At the DFT-PBEsol level, ZrHfC2 in P4/mmm shows a mass per unit volume of 9.777 g/cm^3, a mean nearest-neighbour distance of 2.319 Å, an a-axis lattice constant of 3.280 Å, a c of 4.639 Å and a ⟨d⟩ from the Hf site to its 6 NNs of 2.319 Å. According to DFT-PBEsol, TiRu3 in I4/mmm has a mass per unit volume of 10.55 g/cm^3, a mean nearest-neighbour distance of 2.675 Å, an a-axis lattice constant of 3.782 Å, a c of 7.726 Å and a ⟨d⟩ from the Ru site to its 12 NNs of 2.694 Å. At the DFT-PBEsol level, rhombohedral Ti2CN in R3m, no. 160 shows a mass per unit volume of 4.130 g/cm^3, a mean nearest-neighbour distance of 1.986 Å, an a-axis lattice constant of 3.265 Å, a c of 15.91 Å and a ⟨d⟩ from the Ti site to its 4 NNs of 1.996 Å. Experiment gives unstrained ZnS (zinc blende, F-43m) a density of 4.1 g/cm³ (average for mineral). According to DFT-PBEsol, sphalerite (ZnS) (-3% (001) biaxial strain) has a mass per unit volume of 4.334 g/cm^3, a mean nearest-neighbour distance of 2.300 Å, a d_min(S–first shell) of 2.300 Å and a first-shell S bond distance (max.) of 2.300 Å. At the DFT (r2SCAN) level, hexagonal ZnMg7 in P-6m2, no. 187 shows a mass per unit volume of 2.322 g/cm^3, a mean nearest-neighbour distance of 3.065 Å, an a-axis lattice constant of 6.241 Å, a c of 4.992 Å, a mean interatomic distance between zinc and its 12 nearest neighbouring atoms of 3.088 Å and a mean interatomic distance between magnesium and its 12 nearest neighbouring atoms of 3.101 Å. According to DFT-PBEsol, cubic WNb in Pm-3m, no. 221 has a mass per unit volume of 13.97 g/cm^3, a mean nearest-neighbour distance of 2.775 Å, a mean interatomic distance between niobium and its 8 nearest neighbouring atoms of 2.775 Å and a mean interatomic distance between tungsten and its 8 nearest neighbouring atoms of 2.775 Å. At the DFT-PBEsol level, cubic Ge2Si in Fm-3m, no. 225 shows a mass per unit volume of 5.024 g/cm^3, a mean nearest-neighbour distance of 2.650 Å, an a-axis lattice constant of 6.120 Å and a ⟨d⟩ from the Ge site to its 10 NNs of 2.896 Å. When CuTi (amorphous) is measured, the density is 6.25 g/cm³. At the DFT-PBEsol level, trigonal CuTi in P3m1, no. 156 shows a mass per unit volume of 6.549 g/cm^3, a mean nearest-neighbour distance of 2.598 Å, an a-axis lattice constant of 2.763 Å and a ⟨d⟩ from the Ti site to its 12 NNs of 2.750 Å.